PBEsol gives Ti2Pd3Ag (space group P4/mmm) a mean atomic volume of 15.2 Å³/atom.
PET-OMat-S (machine-learned potential) gives the (110) face of L21 MnRh2Al (film 4.2 angstroms in thickness) a surface energy of 1.95 J m⁻².
r2SCAN predicts that the (110) face of TiPdZn2 (space group F-43m, No. 216) (film 6.5 angstroms in thickness) has a theoretical band gap of 0.00 eV.
HSE06 predicts that a sheet of Bi2Sb2Ga2Te9 (space group C2/m) (2 layers) has a theoretical minimum direct energy gap of 0.627 eV.
OFR2 gives a Pd substitutional on Ru (Pd_Ru) in V5RuGe2 (space group P-4m2, No. 115) (substituted fraction x = 1/4) a density of states within about 0.4 eV of the Fermi energy of 0.660 states/eV per atom.
HSE03 gives the (001) surface of NbV2Ga2 (space group C2/m) (14.5 Å film) (remark: doubtful: it includes the strain energy of another functional's geometry) a surface energy of 2.65 J m⁻².
optPBE-vdW predicts that a neutral Y monovacancy (V_Y) (site 2 of 3) in Y6ScGaN8 (space group R-3m, No. 166) (48-atom supercell, referenced to the pure elements) (remark: doubtful: it includes the strain energy of another functional's geometry) has a defect formation energy of 8.75 eV.
PBEsol predicts that NiGeP3 (space group Cc) has a minimum optical phonon frequency ω_min at the Γ point (imaginary modes negative) of 101.8 1/cm.